formula  system  functional  remark  quadrupole coupling C_Q of ⁷¹Ga [MHz]
melt-quenched amorphous InGaZnO<sub>4</sub> (quench rate 3 K/ps)  Ga atom (bonded to 4 O; 3.86 Å from the defect) at an O vacancy (charge 0; the missing O was bonded to 2 In and 1 Zn; nearest metals Zn at 1.6 Å, In at 1.9 Å, In at 1.9 Å, Ga at 3.3 Å and Zn at 3.6 Å)  HSE06 on r2SCAN geometries  such values missed their lab check; a learned potential made the glass  12.5